First-principles data

crystal & space group & functional & remark & ΔH$_{f}$ [eV/atom] \\
\hline
TiVAl2 & I4/mmm & LDA & doubtful: it includes the strain energy of another functional's geometry & -0.31 \\
Sc1 Y2 Zn1 & P4mm & PBEsol & - & -0.15 \\